Simulation summary

compound	space group	system	method	remark	result	experimental value
WS2	-	sheet, +3% uniaxial strain along a shortest lattice vector	PBE	-	electron affinity (EA) 4.08 eV	-
alpha-Sr$_{3}$P$_{2}$O$_{8}$	R$\bar{3}$m	+2% strain applied along the [11$\bar{2}$0] axis	LAK	-	harmonic average of the effective mass of holes over crystal directions 2.197 m0; strain energy 1.865 meV per atom; uniaxial tensile stress (negative in compression) 2.276 GPa	-
ZrTe$_{2}$	P$\bar{3}$m1	-	rVV10	-	D(E) averaged from about 0.2 eV below to about 0.2 eV above E$_{F}$ 0.293 states/eV per atom; Fermi velocity averaged over the Fermi surface 4.249 10⁵ m/s	-
HgV$_{2}$P$_{4}$O$_{14}$	P$\bar{1}$	-	PBE+U	-	maximum site-projected spin moment 1.890 Bohr magnetons	-
alpha-cristobalite SiO$_{2}$	P4$_{3}$2$_{1}$2	10 GPa	HSEsol	-	calculated band-gap energy 7.61 eV	SiO2 (phase not stated) at ambient pressure: band gap 8.8 eV (approximate value)
NbMnFe$_{4}$	P6$_{3}$mc	-	PBEsol	-	atomic volume 11.9 Å³ per atom	-
KCd4P3	R-3m	+1.5% biaxial strain in the (0001) plane	HSEsol	-	calculated direct band gap 0.346 eV	-
SnGe	P6$_{3}$/mmc	-	PBEsol	-	Fermi velocity averaged over the Fermi surface 9.530 10⁵ m/s	-
SrNiOTe	Cmcm	-	PBEsol	doubtful	D(E) averaged from about 0.2 eV below to about 0.2 eV above E$_{F}$ 0.430 states/eV per atom	-
ScWSiGe	Pmc2$_{1}$	-	PBEsol	-	atomic volume 15.9 Å³ per atom	-
Li2TaNbO6	R3	-	RPBE	doubtful: it includes the strain energy of another functional's geometry	formation energy per atom -2.47 eV atom⁻¹	-
GeSi$_{2}$N$_{4}$	Pm	-	PBEsol	-	unit-cell parameter a 7.782 Å; unit-cell edge length b 2.978 Å; unit-cell edge length c 7.798 Å; density 3.912 g/cm³; average nearest-neighbour interatomic distance 1.761 Å; ∠(a, c) of the conventional cell 119.8 °	-
Ga$_{8}$Se$_{7}$S	P3m1	-	PBE+D3(BJ)	-	atomic volume 24.0 Å³ per atom	-
Zr$_{2}$Fe$_{4}$SnC	P4/mmm	-	WC	-	calculated band-gap energy 0.00 eV	-
In$_{2}$NSb	R$\bar{3}$m	-	PET-OMat-S (machine-learned potential)	doubtful: it relaxed to a cell whose proportions differ from the given one's by over 8%	formation energy per atom 0.30 eV atom⁻¹	-
ScPbSe$_{2}$I	I$\bar{4}$m2	-	MACE-MPA-0 (machine-learned potential)	without LO-TO splitting	highest-frequency Γ mode without LO–TO splitting 212 cm-1	-